formula, space group, theory, remark, result, measured
(101)-oriented tetragonal PdNi4 surface, "I4/m, #87", r2SCAN+rVV10, -, surface energy 2.7 J/m², -
hexagonal GaV3Hf2, "P63/mmc, #194", DFT-r2SCAN, the magnetic order is undecided, net moment 0.1 μB per atom, -
cubic AuIrTa6, "Pm-3, #200", DFT-r2SCAN, -, density 17.71 g/cm³; energy above competing phases 30 meV/atom; cohesive energy 7.58 eV/atom; states at Fermi level 0.79 per eV per atom, -
orthorhombic NbO2I, "Pnma, #62", r2SCAN+D4, -, volume 20 Å³ per atom, -
willemite-II Si3N4, I-43d, DFT-r2SCAN, -, energy of formation -1.2 eV per atom, "Si3N4 (β, P63): formation enthalpy -827.8 kJ/mol"
Pt4Ge, Cmmm, DFT-r2SCAN, -, density 17.60 g/cm³; energy above competing phases 17 meV/atom; cohesive energy 5.56 eV/atom; states at Fermi level 0.47 per eV per atom, -
CuMoS2, Pc, r2SCAN+rVV10, -, net moment 0.0 μB per atom, -
orthorhombic GaZnMn6Nb6Si4, "Pmm2, #25", DFT-r2SCAN, -, largest atomic moment 3.31 μB; magnetisation 0.74 T; size of the spin polarisation at Fermi level 46 %; lead of parallel spins over the best other order 27 meV per magnetic atom, -
hexagonal MoTi4C3N2, "P63/mmc, #194", DFT-r2SCAN, -, volume 10 Å³ per atom, -
Mn4Ir2AlB2, Cmmm, DFT-r2SCAN, -, shear modulus 126 GPa; Young's modulus 305 GPa, -
hexagonal Mn3Ti2Zr3, "P63/mcm, #193", DFT-r2SCAN, -, net moment 0.5 μB per atom, -
Ti2ReO6, P21/c, DFT-r2SCAN, -, density 6.55 g/cm³; energy above competing phases 36 meV/atom; cohesive energy 6.50 eV/atom, -
YNiC2, P4/nmm, DFT-r2SCAN, -, density 6.18 g/cm³; cohesive energy 6.32 eV/atom; states at Fermi level 0.416 per eV per atom, -
tetragonal ordered Cs0.5K0.5Cu2F6, "I-4m2, #119", DFT-r2SCAN, -, volume 15 Å³ per atom, -
Sr2Fe3O6Se, I-42m, DFT-HSE06, -, calculated least direct gap 2.93 eV; calculated band gap with spin-orbit coupling 2.83 eV; density 3.63 g/cm³, -
rhombohedral VTi2LiN4, "R-3m, #166", DFT-r2SCAN, -, bulk modulus 188 GPa, -
monoclinic MgCrC2O6, "P21/c, #14", r2SCAN+U+rVV10, -, largest atomic moment 3.13 μB; magnetisation 0.00 T; lead of parallel spins over the best other order -8 meV per magnetic atom, -
trigonal W7Mg3N12, "P-31m, #162", DFT-PBEsol, -, net moment 0.0 μB per atom, -
monoclinic Al2BaGe, "C2/m, #12", DFT-r2SCAN, -, density 4.31 g/cm³; energy above competing phases 49 meV/atom; cohesive energy 3.68 eV/atom; states at Fermi level 0.43 per eV per atom, -
orthorhombic SnMgLa2Te6, "Pmm2, #25", r2SCAN+rVV10, -, net moment 0.0 μB per atom, -
CrAl15C12, R3m, DFT-PBEsol, -, volume 11 Å³ per atom, -
HfZnP, Pnma, r2SCAN+rVV10, -, net moment 0.0 μB per atom, -
monoclinic LiAlSe2O8, "C2, #5", DFT-r2SCAN, -, energy of formation -1.4 eV per atom, -
cubic perovskite ZrBaO3, -, DFT-r2SCAN, -, density 6.18 g/cm³; energy above competing phases -52 meV/atom; cohesive energy 6.85 eV/atom, "density 6.26 g/cm³ (cubic, theoretical density)"
ThCu5Sb3, P4/nmm, r2SCAN+rVV10, -, net moment 0.0 μB per atom, -
monoclinic Fe2Ca5N6, "C2/c, #15", DFT-r2SCAN, -, density 3.58 g/cm³; energy above competing phases 37 meV/atom; cohesive energy 4.55 eV/atom, -
monoclinic Zr2HfC, "Cm, #8", DFT-r2SCAN, the magnetic order is undecided, largest atomic moment 0.06 μB; magnetisation 0.00 T; size of the spin polarisation at Fermi level 1 %; lead of parallel spins over the best other order 2 meV per magnetic atom, -
Y10O10Te3SCl2, R3m, r2SCAN+rVV10, -, energy of formation -3.3 eV per atom, -
orthorhombic Os3Zr8HfB12, "Pmm2, #25", DFT-r2SCAN, -, net moment 0.0 μB per atom, -
CuNi2PtO5, P2/m, r2SCAN+U, -, largest atomic moment 1.66 μB; magnetisation 0.06 T; lead of parallel spins over the best other order -96 meV per magnetic atom, -
SrFe6Sb, P4/nmm, DFT-r2SCAN, the magnetic order is undecided, net moment 0.0 μB per atom, -
Co9H5, I4/mmm, DFT-r2SCAN, -, volume 8 Å³ per atom, -